1. rocksalt LaP(100) surface: DFT (r2SCAN) surface energy 0.66 J/m²
2. NiSnO₃ (space group No. 148), neutral O vacancy defect, O-rich: r2SCAN+U formation energy 4.39 eV